Simulation summary

Crystal; Symmetry; Method; Remark; Result
Zn7Al; Fm-3m; PBEsol; without LO-TO splitting; highest-frequency Γ mode without LO–TO splitting 316 cm-1
La2Se3S; Imm2, #44; PBEsol; -; atomic volume 28 Å^3/atom